Computed values

formula  symmetry  case  method  result
alpha-cadmium sulfate  -  -3% strain applied along the [001] axis  MACE-MPA-0 (machine-learned potential)  strain-induced change in total energy 2.175 meV atom⁻¹; tension-positive uniaxial stress -1.861 GPa
tetragonal SnO2 (tin dioxide)  I4/m, #87  -1.6% strain applied along the [001] axis  PET-OMat-S (machine-learned potential)  strain-induced change in total energy 2.968 meV atom⁻¹; tension-positive uniaxial stress -3.792 GPa
half-Heusler LuNiBi  -  -0.5% (001) biaxial strain  PBE  strain-induced change in total energy 0.653 meV atom⁻¹; mean in-plane stress σ∥ (positive = tensile) -0.909 GPa
monoclinic In2GaAlN4  Cm, #8  -2% strain applied along the [100] axis  GFN1-xTB (tight binding)  strain-induced change in total energy 1.750 meV atom⁻¹; tension-positive uniaxial stress -2.014 GPa
SiGe  Cm  +3.6% biaxial strain in the (001) plane  revTPSS  strain-induced change in total energy 27.09 meV atom⁻¹; mean in-plane stress σ∥ (positive = tensile) 5.306 GPa
tetragonal PbZrO3 (lead zirconate)  P4mm, #99  +1.5% (001) biaxial strain  LAK  strain-induced change in total energy 3.915 meV atom⁻¹; mean in-plane stress σ∥ (positive = tensile) 2.903 GPa
monoclinic Cd3Zn5S5Se3  Cm, #8  +1.6% axial strain along [010] at fixed cross-section  Stillinger-Weber (force field)  strain-induced change in total energy 2.183 meV atom⁻¹; tension-positive uniaxial stress 1.940 GPa
In2PAs  P-4m2  +2.25% biaxial strain in the (001) plane  GFN1-xTB (tight binding)  strain-induced change in total energy 5.052 meV atom⁻¹; mean in-plane stress σ∥ (positive = tensile) 1.323 GPa
trigonal Mg3SnSi2N6  P31m, #157  +2% (11-20) biaxial strain  PBE  strain-induced change in total energy 7.811 meV atom⁻¹; mean in-plane stress σ∥ (positive = tensile) 5.182 GPa
orthorhombic Mo3ReS8  Pmm2, #25  (010) in-plane biaxial strain of -4.5%, no out-of-plane cell relaxation  PBE+D3(BJ)  strain-induced change in total energy 60.09 meV atom⁻¹; mean in-plane stress σ∥ (positive = tensile) -13.46 GPa
hexagonal SnGe3  P6_3mc, #186  -3% strain applied along the [0001] axis  GFN1-xTB (tight binding)  strain-induced change in total energy 7.083 meV atom⁻¹; tension-positive uniaxial stress -2.826 GPa
orthorhombic GeSi3O8  Immm, #71  +6.75% [010]/[100] shear strain  PBEsol  strain-induced change in total energy 26.47 meV atom⁻¹; σ_shear 15.25 GPa
monoclinic Zr4Nb2CN5  Pm, #6  (100) in-plane biaxial strain of +2%, no out-of-plane cell relaxation  SevenNet-l3i5 (machine-learned potential)  strain-induced change in total energy 17.08 meV atom⁻¹; mean in-plane stress σ∥ (positive = tensile) 10.91 GPa
orthorhombic tridymite (silica)  C222_1, #20  +3.38% [001]/[010] shear strain  PBE  strain-induced change in total energy 1.919 meV atom⁻¹; σ_shear 1.154 GPa
rhombohedral B5P3As2  R3m, #160  +3% axial strain along [0001] at fixed cross-section  GFN1-xTB (tight binding)  strain-induced change in total energy 12.09 meV atom⁻¹; tension-positive uniaxial stress 10.11 GPa
rhombohedral TaNbCN  R3m, #160  +6.75% [1-100]/[0001] shear strain  SevenNet-0 (machine-learned potential)  strain-induced change in total energy 19.55 meV atom⁻¹; σ_shear 9.323 GPa